Calculated properties

Q: What does r2SCAN give for Rb2CdFCl3 (space group Immm)?
A: The lattice constant a is 4.448 angstrom, the b-axis lattice constant is 5.212 angstrom and the unit-cell parameter c is 16.67 angstrom.

Task: estimate the r2SCAN result for ZrTiGe (space group I4/mmm).
Answer: lattice constant a 3.812 angstrom and unit-cell parameter c 14.94 angstrom

Task: estimate the r2SCAN result for a Lu substitutional on Sc (Lu_Sc) in ScRhAu2 (space group P4/mmm) (on 1 of 8 sublattice sites).
Answer: lattice constant a 3.965 angstrom, unit-cell parameter c 4.238 angstrom, average nearest-neighbor distance at the 12-coordinate dopant site 2.898 angstrom and atomic volume change ΔΩ/Ω0 0.720 %

Task: estimate the r2SCAN result for Zn substituting for Al (site 1 of 3) in RhCo5Al6 (space group P4/mmm) (1 in 24).
Answer: lattice constant a 2.854 angstrom, unit-cell parameter c 17.09 angstrom, average nearest-neighbor distance at the 8-coordinate dopant site 2.472 angstrom and atomic volume change ΔΩ/Ω0 0.013 %

Q: What does r2SCAN give for P substituting for S in Cu2B2SSe3 (space group C2) (1 in 4)?
A: The lattice constant a is 10.78 angstrom, the b-axis lattice constant is 5.285 angstrom, the unit-cell parameter c is 5.156 angstrom, the average nearest-neighbor distance at the 2-coordinate dopant site is 1.947 angstrom and the atomic volume change ΔΩ/Ω0 is 0.253 %.

Task: estimate the r2SCAN result for BaPdCuSi (space group R3m).
Answer: lattice constant a 4.254 angstrom and unit-cell parameter c 16.99 angstrom

Q: What does r2SCAN give for Mg2Pd (space group I41/amd)?
A: The lattice constant a is 8.499 angstrom and the unit-cell parameter c is 12.02 angstrom.

Q: What does r2SCAN give for a Sb substitutional on Te (Sb_Te) in ordered Cd0.75Hg0.25Se0.5Te0.5 (space group Amm2) (on 1 of 8 sublattice sites)?
A: The lattice constant a is 4.447 angstrom, the b-axis lattice constant is 8.964 angstrom, the unit-cell parameter c is 12.85 angstrom, the average nearest-neighbor distance at the 4-coordinate dopant site is 2.763 angstrom and the atomic volume change ΔΩ/Ω0 is -0.196 %.

Q: What does HSE06 give for S substituting for O (4-fold site) in perovskite YGaO3 (space group Pnma) (1 in 24)?
A: The lattice constant a is 5.522 angstrom, the b-axis lattice constant is 7.733 angstrom, the unit-cell parameter c is 5.303 angstrom, the average nearest-neighbor distance at the 4-coordinate dopant site is 2.405 angstrom and the atomic volume change ΔΩ/Ω0 is 3.482 %.

Task: estimate the r2SCAN+rVV10 result for an I substitutional on S (I_S) (next to 2 Pd and 1 S) in PtPdS4 (space group P21/c) (12.5% I substitution).
Answer: lattice constant a 8.266 angstrom, b-axis lattice constant 5.449 angstrom, unit-cell parameter c 5.590 angstrom, average nearest-neighbor distance at the 3-coordinate dopant site 2.837 angstrom and atomic volume change ΔΩ/Ω0 6.329 %

Q: What does r2SCAN give for CaNiSi3 (space group I4mm)?
A: The lattice constant a is 4.060 angstrom and the unit-cell parameter c is 9.667 angstrom.

Q: What does r2SCAN give for a Cu substitutional on Pt (Cu_Pt) in cubic Laves phase YbPt2 (on 1 of 16 sublattice sites)?
A: The lattice constant a is 7.597 angstrom, the average nearest-neighbor distance at the 6-coordinate dopant site is 2.609 angstrom and the atomic volume change ΔΩ/Ω0 is -0.833 %.

Task: estimate the HSE06 result for a Ge substitutional on Si (Ge_Si) in zinc metasilicate ilmenite (7.14% Ge substitution).
Answer: lattice constant a 4.758 angstrom, unit-cell parameter c 13.83 angstrom, average nearest-neighbor distance at the 6-coordinate dopant site 1.886 angstrom and atomic volume change ΔΩ/Ω0 0.716 %

Task: estimate the r2SCAN result for Sc3Rh (space group Pnma).
Answer: lattice constant a 6.638 angstrom, b-axis lattice constant 8.468 angstrom, unit-cell parameter c 6.069 angstrom, calculated density 4.629 g cm⁻³, mean NN distance 2.611 angstrom and shortest interatomic distance 2.578 angstrom

Task: estimate the PBEsol result for MoRh2Zn (space group P4/mmm).
Answer: lattice constant a 2.793 angstrom and unit-cell parameter c 7.056 angstrom

Task: estimate the r2SCAN result for a Zn substitutional on Ga (Zn_Ga) (site 3 of 4) in CdGa5Al5O16 (space group Cm) (on 1 of 5 sublattice sites).
Answer: lattice constant a 10.08 angstrom, b-axis lattice constant 5.873 angstrom, unit-cell parameter c 9.832 angstrom, average nearest-neighbor distance at the 6-coordinate dopant site 2.074 angstrom and atomic volume change ΔΩ/Ω0 0.527 %

Task: estimate the HSE06 result for a Bi substitutional on As (Bi_As) in zinc blende aluminium arsenide (12.5% Bi substitution).
Answer: lattice constant a 5.764 angstrom, average nearest-neighbor distance at the 4-coordinate dopant site 2.624 angstrom and atomic volume change ΔΩ/Ω0 4.378 %

Task: estimate the PBEsol result for a Mg substitutional on In (Mg_In) in AuAgIn (space group I4mm) (20% Mg substitution).
Answer: lattice constant a 3.513 angstrom, unit-cell parameter c 8.847 angstrom and atomic volume change ΔΩ/Ω0 -1.629 %

Task: estimate the r2SCAN result for PtAg7 (space group Fm-3m).
Answer: lattice constant a 8.147 angstrom

Task: estimate the HSE06 result for a La substitutional on Y (La_Y) (site 2 of 2) in Y2GeMoO8 (space group I-4) (10% La substitution).
Answer: lattice constant a 5.104 angstrom, unit-cell parameter c 11.10 angstrom, average nearest-neighbor distance at the 8-coordinate dopant site 2.480 angstrom and atomic volume change ΔΩ/Ω0 1.324 %

Task: estimate the r2SCAN+D3(BJ) result for a Sb substitutional on Sn (Sb_Sn) in VSnS2Se2 (space group P-3m1) (on 1 of 4 sublattice sites).
Answer: lattice constant a 3.559 angstrom, unit-cell parameter c 11.97 angstrom, average nearest-neighbor distance at the 6-coordinate dopant site 2.580 angstrom and atomic volume change ΔΩ/Ω0 0.379 %

Task: estimate the PBEsol result for a Mg substitutional on Mn (Mg_Mn) in Hf2Mn3Fe (space group R-3m) (on 1 of 12 sublattice sites).
Answer: lattice constant a 4.856 angstrom, unit-cell parameter c 12.14 angstrom, average nearest-neighbor distance at the 6-coordinate dopant site 2.541 angstrom and atomic volume change ΔΩ/Ω0 1.986 %

Task: estimate the r2SCAN result for Zr2AuAg (space group I4/mmm).
Answer: lattice constant a 4.280 angstrom and unit-cell parameter c 8.494 angstrom

Task: estimate the r2SCAN result for a Nb substitutional on Ta (Nb_Ta) in tantalum(IV) oxide (space group I41/a) (on 1 of 8 sublattice sites).
Answer: lattice constant a 9.689 angstrom, unit-cell parameter c 5.963 angstrom, average nearest-neighbor distance at the 6-coordinate dopant site 2.089 angstrom and atomic volume change ΔΩ/Ω0 0.052 %

Q: What does r2SCAN+D3(BJ) give for I substituting for Te in Nb3Te2 (space group I4/mmm) (1 in 10)?
A: The lattice constant a is 3.497 angstrom, the unit-cell parameter c is 18.27 angstrom, the average nearest-neighbor distance at the 5-coordinate dopant site is 2.951 angstrom and the atomic volume change ΔΩ/Ω0 is 0.548 %.

Q: What does PBEsol give for Mo substituting for Fe in MnFe2Co3Ni6 (space group P2/m) (1 in 4)?
A: The lattice constant a is 4.955 angstrom, the b-axis lattice constant is 3.498 angstrom, the unit-cell parameter c is 7.807 angstrom, the average nearest-neighbor distance at the 12-coordinate dopant site is 2.492 angstrom and the atomic volume change ΔΩ/Ω0 is 1.403 %.

Task: estimate the r2SCAN result for Mg substituting for Ti (next to 4 Co, 1 Ir and 9 Ti) in Ti4IrCo (space group P4/mmm) (1 in 16).
Answer: lattice constant a 3.036 angstrom, unit-cell parameter c 9.752 angstrom, average nearest-neighbor distance at the 14-coordinate dopant site 2.898 angstrom and atomic volume change ΔΩ/Ω0 0.893 %

Task: estimate the r2SCAN result for a B substitutional on Al (B_Al) (site 2 of 2) in ordered Ga0.625Al0.375Sb (space group Amm2) (on 1 of 6 sublattice sites).
Answer: lattice constant a 4.314 angstrom, b-axis lattice constant 17.22 angstrom, unit-cell parameter c 12.17 angstrom, average nearest-neighbor distance at the 4-coordinate dopant site 2.366 angstrom and atomic volume change ΔΩ/Ω0 -2.808 %

Task: estimate the r2SCAN result for Mg5In (space group C2).
Answer: lattice constant a 3.241 angstrom, b-axis lattice constant 16.32 angstrom and unit-cell parameter c 5.123 angstrom

Q: What does PBEsol give for Hf substituting for Gd in GdH2O2Cl (space group P21/m) (1 in 4)?
A: The lattice constant a is 6.185 angstrom, the b-axis lattice constant is 3.594 angstrom, the unit-cell parameter c is 6.484 angstrom, the average nearest-neighbor distance at the 6-coordinate dopant site is 2.189 angstrom and the atomic volume change ΔΩ/Ω0 is -1.707 %.

Q: What does r2SCAN give for Ti substituting for Nb (site 2 of 4) in TaNb7As3P5 (space group C2) (1 in 14)?
A: The lattice constant a is 10.67 angstrom, the b-axis lattice constant is 11.58 angstrom, the unit-cell parameter c is 4.782 angstrom, the average nearest-neighbor distance at the 6-coordinate dopant site is 2.556 angstrom and the atomic volume change ΔΩ/Ω0 is -0.083 %.

Task: estimate the r2SCAN result for ordered In0.75Ga0.25As0.75Sb0.25 (space group Pm).
Answer: lattice constant a 7.504 angstrom, b-axis lattice constant 4.309 angstrom and unit-cell parameter c 7.520 angstrom